alpha-Pd3Nb (shear strain of +1.8% between the [110] and [001] directions) was studied in DFT-HSE06, where its calculated bandgap equals 0.00 eV.
PtRhIrTi (space group Pmmm, no. 47) was studied in DFT-HSE06, where its calculated bandgap equals 0.00 eV.
Within DFT-r2SCAN, IrRu2V3 (space group C2/m, no. 12) is found to have a calculated bandgap of 0.00 eV.
Ga7N3Sb4 (space group R3, no. 146) was studied in v2-sregTM (remark: doubtful: the gap is so narrow that the bands may be crossed or inverted), where its calculated bandgap equals 0.14 eV.